First-principles data

r2SCAN predicts that Sc7Ni2Te2 in Imm2 (no spin) has a formation energy from the elements of -0.69 eV atom⁻¹.
r2SCANh predicts that SnAc₃LiS₇ in P6₃ has a formation energy from the elements of -2.00 eV atom⁻¹.